First-principles data

Formula	Symmetry	Theory	Result
Ag2Mg3I8	C2/m	r²SCAN+rVV10	Bader volume averaged over Ag sites 23.4 Å³; Bader volume averaged over Mg sites 6.7 Å³; Bader volume averaged over I sites 46.4 Å³
Na2Ti3O7	P21/m	r2SCAN	Bader volume averaged over Na sites 9.0 Å³; Bader volume averaged over Ti sites 7.0 Å³; Bader volume averaged over O sites 15.1 Å³
CsAu(NH3)	C2/c	r2SCAN	Bader volume averaged over Cs sites 36.9 Å³; Bader volume averaged over Au sites 39.1 Å³; Bader volume averaged over N sites 18.9 Å³; Bader volume averaged over H sites 4.2 Å³
YCuGa2	Cmmm	r2SCAN	Bader volume averaged over Y sites 16.3 Å³; Bader volume averaged over Cu sites 16.5 Å³; Bader volume averaged over Ga sites 20.2 Å³
Sr4Bi2N	I4/mmm	r²SCAN+rVV10	Bader volume averaged over Sr sites 20.9 Å³; Bader volume averaged over Bi sites 59.8 Å³; Bader volume averaged over N sites 20.2 Å³
Cr8Rh	I4/mmm	r2SCAN	Bader volume averaged over Cr sites 12.6 Å³; Bader volume averaged over Rh sites 18.2 Å³
LaIrIn5	P4/mmm	r2SCAN	Bader volume averaged over La sites 22.9 Å³; Bader volume averaged over Ir sites 25.2 Å³; Bader volume averaged over In sites 24.3 Å³
Tl8Pb	I4/mmm	r2SCAN	Bader volume averaged over Tl sites 30.1 Å³; Bader volume averaged over Pb sites 31.6 Å³
Sr6SbP2Cl3	C2/m	r²SCAN+rVV10	Bader volume averaged over Sr sites 20.9 Å³; Bader volume averaged over Sb sites 53.2 Å³; Bader volume averaged over P sites 42.9 Å³; Bader volume averaged over Cl sites 36.6 Å³
Ti4Ta5Nb4	C2/m	r2SCAN	Bader volume averaged over Ti sites 12.9 Å³; Bader volume averaged over Ta sites 20.4 Å³; Bader volume averaged over Nb sites 19.4 Å³
Zr8FeGa2	C2/m	r2SCAN	Bader volume averaged over Zr sites 19.4 Å³; Bader volume averaged over Fe sites 23.0 Å³; Bader volume averaged over Ga sites 24.8 Å³
Sc4PtZnGa2	R-3m	r2SCAN	Bader volume averaged over Sc sites 11.5 Å³; Bader volume averaged over Pt sites 29.4 Å³; Bader volume averaged over Zn sites 22.3 Å³; Bader volume averaged over Ga sites 24.6 Å³